Simulation summary

DFT-PBE run on monoclinic ordered Mo0.375W0.625N (space group #12), +1.2% axial strain in the [001] direction finished: longest N–X distance (X = first-shell neighbor) = 2.216 Å, mean transverse strain ε_trans = -0.287 %
DFT-PBEsol run on SnHfO2S (space group P4/mmm), at 6 GPa finished: cell volume per atom = 16.1 Å^3/atom